First-principles data

SOGGA predicts that a (010)-oriented surface of orthorhombic Fe5PtPdNi3 (space group Amm2) (5.4 Å film) (remark: doubtful) has a spin polarization ratio near the Fermi energy of -67.19 %. PBEsol predicts that neutral V_In (4-fold site) in triclinic Sr3In7Ga4 (space group P-1) (28-atom cell, from the pure elements) has a formation energy E_f of 0.66 eV.